First-principles data

## 2-atom W cluster on bare Ti-terminated TiN(111), most favorable adsorption geometry found, cluster unreacted with the surface
PBEsol results
remark: the same calculation in r2SCAN+rVV10 missed its lab check; includes a change of the slab's own moment; the program warned about an electronic state; the slab's magnetism may be an artefact
per-atom dissociation energy of the supported cluster into isolated adatoms: 0.88 eV
E_(N−1) + E1 − EN (adsorbed clusters and isolated adatom): 1.75 eV
excess energy per atom relative to the bulk metal: 1.99 eV
energy released per atom on forming the adsorbed cluster from free gas-phase atoms (positive if exothermic): 7.15 eV

## Au_6 cluster on the clean α-Al2O3(0001) surface, most favorable adsorption geometry found, cluster unreacted with the surface
PBEsol results
remark: the same calculation in r2SCAN+rVV10 missed its lab check; the flat form isn't level
per-atom dissociation energy of the supported cluster into isolated adatoms: 1.68 eV
E_(N−1) + E1 − EN (adsorbed clusters and isolated adatom): 2.79 eV
excess energy per atom relative to the bulk metal: 1.04 eV
energy released per atom on forming the adsorbed cluster from free gas-phase atoms (positive if exothermic): 2.69 eV
E_4 + E_2 − EN (adsorbed clusters, N the total number of atoms): 1.79 eV
E_3 + E_3 − EN (adsorbed clusters, N the total number of atoms): 2.46 eV